Computed values

Crystal  Space group  Case  Functional  Remark  Result
gaseous Te(OH)2  -  name: dihydroxotellurium  ωB97X-D3(BJ)  -  central atom–ligand distance d(Te–O) 1.945 Å; angle subtended at Te by two O atoms 98 degrees
free pair of neutral nitrogen and yttrium atoms  -  lowest electronic state found, classical scattering, repulsive part of the potential, Y projectile on a stationary N target, lab-frame energy  scalar-relativistic r2SCAN  not checked against measurements  nuclear stopping cross-section S_n(E) at E = 735 eV 438 eV Å²; nuclear stopping cross-section S_n(E) at E = 2204 eV 794 eV Å²; nuclear stopping cross-section S_n(E) at E = 7347 eV 1250 eV Å²; nuclear stopping cross-section S_n(E) at E = 22042 eV 1650 eV Å²
one-layer-thick CuInP₂S₆ sheet with a CuInP₂S₆-type crystal structure  -  at +1% biaxial strain, in a form with the mobile ion in the middle plane, moved towards the other metal, on the polar form's lattice  r2SCAN+rVV10  not checked against measurements  energy difference from the polar phase 241.65 meV per 10-atom cell
surface-hydroxylated m-HfO₂(-111) (2.3 OH_t and 2.3 OH_br per nm²)  -  N atom (in C6H18HfN3; bonded to 2 C and Hf) of reacted Hf(NMe2)4 (split into C6H18HfN3 (on Hf and O) and C2H7N (with H from the slab, with no bond to the surface)), surface coverage 0.76 nm⁻²  PBEsol ΔSCF on r2SCAN+rVV10 geometries  not checked against measurements; other products may be lower  ΔE_B(N 1s) vs. N bonded to 2 C and 1 Hf in Hf(NMe2)4(g) -0.36 eV
gas-phase formation of MoO₂(C₂H₅)I and Zn(C₂H₅)I from MoO₂I₂ and Zn(C₂H₅)₂ via ligand exchange  -  -  r2SCAN-D4//ωB97X-D3(BJ)  not checked against measurements  molar reaction enthalpy Δ_rH at T = 298 K -61.2 kJ/mol
amorphous InGaZnO₄ (a-InGaZnO₄)  -  In atom (neighbours O at 2.05, 2.06, 2.16 and 2.25 Å; nearest metal In at 3.15 Å; 2.19 Å from the defect) at an O vacancy (charge +1; the missing O was bonded to 2 In and 1 Zn; nearest metals In at 1.9 Å, In at 2.2 Å, Zn at 2.5 Å, Ga at 3.4 Å and Ga at 3.6 Å)  r²SCAN  a learned potential made the glass; this form is never the stable one in HSE06  s-channel spin population in the atom's projector augmented-wave sphere 0.033 electrons; spin-up minus spin-down p occupancy of the atom's PAW sphere 0.035 electrons; d-orbital spin population in the atom's PAW sphere 0.006 electrons
non-crystalline In–Ga–Zn oxide with [In]:[Ga]:[Zn] = 2:1:3  -  O atom (bonded to 2 In and 2 Zn; 3.97 Å from the defect) at an O vacancy (charge 0; the missing O was bonded to 2 In, 1 Ga and 1 Zn; nearest metals In at 1.9 Å, In at 2.2 Å, Ga at 2.4 Å, Zn at 3.0 Å and Zn at 3.4 Å)  LAK on r2SCAN geometries  such values missed their lab check; a learned potential made the glass; includes a lasting rearrangement of the glass  ¹⁷O C_Q 3.40 MHz
non-crystalline In–Ga–Zn oxide with [In]:[Ga]:[Zn] = 4:2:3  -  O atom (bonded to 3 In and 1 Ga at 1.83 to 2.58 Å), melt-quench model no. 3, without defects  HSE06 on r2SCAN geometries  such values missed their lab check; a learned potential made the glass  ¹⁷O C_Q 3.41 MHz
H-terminated Ge(001)-(2×1)  -  reaction Si (second layer) + Ge (top layer) → Si (top layer) + Ge (second layer) (direct exchange between the top two layers; the two bonded atoms swap places directly, with no adatom or vacancy to help), in-plane supercell area 2.56 nm²  rev-vdW-DF2//r2SCAN+rVV10  not checked against measurements  ΔE‡ 2.52 eV; reverse barrier 2.66 eV
Cu_3 cluster on Ge(100)-(2×1) with H on both dimer atoms, one apiece  -  lowest-energy structure found, unreacted with the surface  r2SCAN+rVV10  this method missed its lab check; rests on an intact structure that is metastable against reacting with the surface; the flat form isn't level  formation energy per atom with respect to bulk metal 1.57 eV; cohesive energy per atom of the adsorbed cluster, including its bonding to the surface, vs. free atoms (positive = bound) 2.57 eV
a-InGaO (In:Ga = 3:1)  -  O atom (bonded to 2 In and 1 Ga; 3.97 Å from the defect) at an O vacancy (charge 0; the missing O was bonded to 3 In; nearest metals In at 1.7 Å, In at 2.0 Å, In at 2.1 Å, In at 3.7 Å and In at 3.7 Å)  r²SCAN  not checked against measurements; a learned potential made the glass; the structure isn't a minimum in HSE06; it may ionize in a larger cell; with the core hole its sign may differ  initial-state O 1s core-level binding energy shift relative to the O average in the defect-free film -0.79 eV; change in the atom's initial-state O 1s binding energy on introducing the defect -0.11 eV
Ru(0001), with a quarter layer of O in hcp hollows (2×2)  -  surface Ru atom (bonded to 9 Ru, and to Sn of the adsorbate; 1.2 Å below the adsorbate-free surface's top heavy atom) beside intact adsorbed Sn(NMe2)4, coverage 0.99 per nm²  r2SCAN+rVV10  at best metastable, as a reacted form is lower; a bond of the surface opens  min. Ru-Ru bond distance 2.56 Å; largest bond length d(Ru–Ru) 2.76 Å; ruthenium–tin bond distance to the adsorbate 2.83 Å
amorphous Al₂O₃ surface bearing 7.2 OH groups per nm²  -  reaction OH* + Si(nBu)(OH)3 → C4H11O3Si* + H2O (Si(nBu)(OH)3 = butyltrihydroxysilane), 10 Pa gas pressure, 1.11 nm² cell  transition-state theory on rev-vdW-DF2//r2SCAN+rVV10  this method missed its lab check on sticking probabilities; one patch of a glass that a learned potential made; the slab has a lower form; with estimated vibrations  Arrhenius activation energy referenced to the adsorbed state at 250 °C 0.65 eV; decadic logarithm of the rate coefficient in s⁻¹ for reaction out of the adsorbed state at 250 °C 7.5; log10 of the fraction of impinging molecules that react at 250 °C -1.8
face-centered tetragonal In  -  r2SCAN-optimized geometry  r2SCAN + spin-orbit coupling  -  areal ballistic conductance for transport normal to the (001) plane 1.06 ×10¹⁵ S/m²; areal ballistic conductance for transport normal to the (100) plane 0.949 ×10¹⁵ S/m²; areal ballistic conductance for transport normal to the (110) plane 1.02 ×10¹⁵ S/m²; areal ballistic conductance for transport normal to the (101) plane 1.00 ×10¹⁵ S/m²; areal ballistic conductance for transport normal to the (111) plane 1.01 ×10¹⁵ S/m²
second transition state in the aqueous cleavage of the Si-H bond of Si(SiH3)(OH)2-H (a cluster model of silicon) by HF  -  3 further explicit waters, etchant at 1 mol/L, associative path; at this point: Si-H breaks and H transfer  B3LYP-D4/C-PCM  -  distance between the central Si and the leaving H 1.727 Å; magnitude of the imaginary vibrational frequency 740 1/cm
diamond cubic Si  Fd-3m, cubic  substitutional palladium (Pd_Si), charge -1, spin 1/2, about C1 symmetry, nucleus: Si with 3 Si at 2.34 to 2.38 Å and 1 Pd at 2.36 Å, 2.36 Å from the atom with the most spin  DD-PBE0 on HSE06 geometries  not the lowest state that a search found; the ground state is unsure  Voronoi spin population of the atom 0.147 electrons
monoclinic ZrO₂  P2₁/c, monoclinic  hydrogen interstitial (Hᵢ), spin magnetic moments of 1 and 0 μB in charge states 0 and -1, respectively, metastable in charge state 0  HSE06  one charge is never the lowest (negative U); the host also self-traps holes; such energies were too low in their lab check  vertical luminescence energy for valence-band hole capture, initial defect charge -1 0.99 eV; vertical optical transition energy for hole ionization at q = 0 4.50 eV
Sc replacing Al at the Σ3 (112) symmetric tilt boundary about [1-10] in Cu3Au-type Al₃Sc  -  substituting on the most open Al site, one antisite atom per 1.64 nm²  r²SCAN  not checked against measurements  solute binding energy relative to a substitutional site in bulk Al₃Sc, negative if bound -0.81 eV
3C-SiC  F-43m  interstitial Cu, charge +1, no free-carrier scattering, 1e20 defects/cm³  HSE06 (partly with r2SCAN force constants) + T-matrix and Boltzmann transport  the same calculation in r2SCAN missed its lab check on dopants that give free carriers; the defect's scattering is probably a little low  ⟨τ_ph-def⁻¹⟩ at 2 THz (IFC perturbation only) 0.087 ns⁻¹; ⟨τ_ph-def⁻¹⟩ at 3 THz (IFC perturbation only) 0.50 ns⁻¹; ⟨τ_ph-def⁻¹⟩ at 4 THz (IFC perturbation only) 1.9 ns⁻¹; ⟨τ_ph-def⁻¹⟩ at 6 THz (IFC perturbation only) 13 ns⁻¹; ⟨τ_ph-def⁻¹⟩ at 8 THz (IFC perturbation only) 56 ns⁻¹; ⟨τ_ph-def⁻¹⟩ at 12 THz (IFC perturbation only) 90 ns⁻¹
formation of Mo(HCOO)(OH)I₂ from MoO₂I₂ and HCHO via gas-phase addition  -  -  ωB97X-D3(BJ)  -  TS entropy at 298 K and 1 bar relative to separated reactants (singlet pathway, step 2 of 2) -188.3 J/(mol K); vibrational zero-point term in H(TS) − H(separated reactants) for elementary step 2 of 2 along the singlet route 3.2 kJ/mol
Ni in place of one Ta atom in the top plane of the Ta(110) surface  -  -  r2SCAN+rVV10 on rescaled rev-vdW-DF2 geometries  the same calculation in rev-vdW-DF2 missed its lab check on pure metals  substitution energy E_sub (Ni from FM bulk Ni, Ta to bulk Ta) -0.30 eV; energy change on moving the impurity to this site from an equivalent site 4.6 Å below the surface -0.41 eV
Ga2O3  C2/m  β-gallia-type structure, axes b < c < a, β = 104°  r²SCAN  -  Bader charge of Ga (on the site beside 4 O) 1.92 e; Bader charge of O (on the site beside 3 Ga) -1.30 e; Bader charge of O (on the site beside 4 Ga) -1.31 e; Bader charge of Ga (on the site beside 6 O) 2.00 e
wurtzite AlN with Zr on 6.25% of the cation sites and compensating vacancies on 2.08% of the cation sites  -  (0001) film at +1% biaxial strain, one quasi-random Al44Zr3N48 cell  r2SCAN+rVV10  this method missed its lab check  square of the thickness-mode electromechanical coupling factor k_t 14.1 %
*SiN(C(CH₃)(NCH₃))(CH₃) dissociation to *Me-amd + *Si on Cu(111)  -  Me-amd: N,N'-dimethylacetamidinate  harmonic transition-state theory on rev-vdW-DF2  this method missed its lab check on barriers  log10 k_f(200 °C) in s⁻¹ 6.4; log10 k_f(300 °C) in s⁻¹ 7.4; log10 k_f(400 °C) in s⁻¹ 8.2; 300 °C reverse rate constant per site at unit coverages, log10(k/s⁻¹) 11.4